Simulation summary

Task: estimate the r²SCAN+rVV10 result for the (10-14) face of tin(II) telluride (SnTe) in P6_3/mmc.
Answer: ionization potential 4.38 eV

Task: estimate the r²SCAN+U+rVV10 result for Tl2TiF6 (0001) in P-3m1.
Answer: ionization potential 7.54 eV

Q: What does DFT (r2SCAN) give for the (100) surface of Ca3Hf2O7 in Cmc21?
A: The ionization potential is 4.88 eV.

Task: estimate the DFT (r2SCAN) result for Mg7Si6PoF42 (12-32) in R-3.
Answer: ionization potential 6.75 eV

Q: What does r²SCAN+rVV10 give for Ga2AsTe (0001) in P-3m1?
A: The ionization potential is 4.89 eV.

Q: What does DFT (r2SCAN) give for SrZr(PO4)2 (001) in P-1?
A: The ionization potential is 7.94 eV.

Q: What does DFT (r2SCAN) give for CuMgAlO3 (11-20) in R3m?
A: The ionization potential is 3.76 eV.

Q: What does DFT (r2SCAN) give for the (111) surface of B-Ta2O5 in C2/c?
A: The ionization potential is 7.63 eV.

Q: What does DFT (r2SCAN) give for the (30-1) surface of LaSc3Se6 in P21/m?
A: The ionization potential is 5.95 eV.

Q: What does DFT (r2SCAN) give for the (100) face of zinc selenate (ZnSeO4) in I-4?
A: The ionization potential is 8.91 eV.

Task: estimate the DFT (r2SCAN) result for SrCaOBrCl (001) in C2/m.
Answer: ionization potential 5.71 eV

Q: What does r²SCAN+U give for Al2VO4 (110) in P4_122?
A: The ionization potential is 3.83 eV.

Task: estimate the DFT (r2SCAN) result for NaCl-type strontium oxide (100).
Answer: ionization potential 3.74 eV

Q: What does r²SCAN+rVV10 give for the (11-20) surface of GaAl4N5 in R3m?
A: The ionization potential is 5.75 eV.

Q: What does DFT (r2SCAN) give for perovskite lanthanum tungsten nitride (11-20)?
A: The ionization potential is 5.40 eV.

Task: estimate the DFT (r2SCAN) result for Sc2O2Se (01-11) in P-3m1.
Answer: ionization potential 4.91 eV

Q: What does r²SCAN+rVV10 give for strontium carbide-II (10-1)?
A: The ionization potential is 4.97 eV.

Q: What does DFT (r2SCAN) give for AgAuTeS3 (100) in P2_1/m?
A: The ionization potential is 4.74 eV.

Q: What does DFT (r2SCAN) give for La2Cu2Ti3O10 (100) in Cmce?
A: The ionization potential is 5.34 eV.

Task: estimate the DFT (r2SCAN) result for the (010) surface of Rb3AlO3 in P21/c.
Answer: ionization potential 2.52 eV

Task: estimate the r²SCAN+rVV10 result for the (110) surface of Tl3In2AlSe6 in I4/mcm.
Answer: ionization potential 4.84 eV

Q: What does r²SCAN+rVV10 give for Cs2SnSe3 (11-1) in C2/m?
A: The ionization potential is 4.63 eV.

Q: What does DFT (r2SCAN) give for beta-lithium nitride (10-10) in P6_3/mmc?
A: The ionization potential is 2.56 eV.

Task: estimate the r²SCAN+rVV10 result for the (001) surface of Rb2K2OCl2 in I4/mmm.
Answer: ionization potential 2.08 eV